non-crystalline SiO2 with 4.1 surface OH per nm², reaction O-H* + O-W(NtBu)2(NMe2)* → (O)2W(NtBu)2* + HNMe2 (later ligand exchange; following O-H* + W(NtBu)2(NMe2)2 → O-W(NtBu)2(NMe2)* + HNMe2; the grafted W is bonded to one O of the surface), 1.45 nm² cell
functional: r2SCAN+rVV10
remark: this method missed its lab check on barriers; may be largely strain; one patch of a glass that a learned potential made
energy barrier: 0.70 eV
energy barrier of the reverse surface reaction, from adsorbed products: 0.71 eV
effective energy barrier including the desorption step (largest climb from any state to any later state): 0.77 eV